A neutral Te antisite on the Se site (site 2 of 2) in trigonal Pt3TeSSe4 (space group P3, trigonal) (27-atom supercell, referenced to the pure elements) was studied in MACE-MPA-0 (machine-learned potential) (remark: doubtful: it includes the strain energy of another functional's geometry), where its energy of formation equals 0.1 eV. A neutral Ru vacancy in RuPtNi2Al4 (space group P4mm) (32-atom cell, from the pure elements) was studied in optB88-vdW (remark: doubtful: it includes the strain energy of another functional's geometry), where its energy of formation equals 1.5 eV.